DFT results

At the GGA-PBEsol level, Cd2 Mg1 Se3 (P2_1) (uniaxial strain ∥ [010]: +1%, transverse dimensions constant) (remark: doubtful: it relaxed to a cell whose proportions differ from the given one's by over 8%) shows a conduction-band effective mass of 0.11 mₑ.
According to WC, Ba3 O9 Ti2 Zr1 (Amm2) (+1% equibiaxial strain in (100)) has a conduction-band effective mass of 0.81 mₑ.